[SevenNet-0 (machine-learned potential)] Cu₃NiPt (Imm2): heat of formation = -0.07 eV atom⁻¹
[r2SCAN+rVV10] V₂Sr₂O₇ (C2/m), titanium-for-vanadium substitution, 1 in 6: net spin magnetisation per cell = 1 μ_B, max. atomic spin moment m_s = 0.443 μ_B
[r2SCAN] ZrBaN₂(100) (P4/nmm), 10.3 Å film: EA = 1.15 eV
[PBEsol] 4H hexagonal Ag, substitutional lithium (site 2 of 2), 1 in 36: DOS near E_F (about ±0.4 eV) = 0.281 states/eV per atom
[DD-r2SCANH] AlGa₅P₄As₂ (Pm): calculated maximum gap around the Fermi energy = 2.153 eV, calculated energy separation between the highest filled and lowest empty states = 2.153 eV
[PBEsol] LuTlPo2 (R-3m), (11-20) surface, 6.6 Å film: calculated E_g (direct) = 0.594 eV
[vdW-DF3-opt2] YLaGeSe (R3m), silicon-for-germanium substitution, 1 in 7 (remark: doubtful: it includes the strain energy of another functional's geometry): substitution energy = 0.46 eV
[PBEsol] Ni₇Ru (Fm-3m), cobalt-for-ruthenium substitution, 1 in 4: DOS near E_F (about ±0.4 eV) = 1.593 states/eV per atom, spin polarization around the Fermi energy = -41.40 %, net spin magnetisation per cell = 18.4 μ_B, max. atomic spin moment m_s = 1.671 μ_B
[PBEsol] MnKRbF₆ (F-43m), neutral rubidium vacancy defect, 36-atom cell: net spin magnetisation per cell = 11 μ_B, max. atomic spin moment m_s = 2.279 μ_B
[PBEsol] Ir₃Se₂Te₄(110) (C2/m), 3.9 Å film: DOS near E_F (about ±0.2 eV) = 0.634 states/eV per atom
[r2SCAN] B20 CoSi (P213), Al substituting for Co, 6.25% Al: lattice parameter a = 4.414 Å, average bond length at the dopant site (13 nearest neighbors) = 2.562 Å, volume change per atom = 2.122 %
[HSE06] SnInCu(101) (P4₂/mmc), 7.3 Å film: WF = 4.14 eV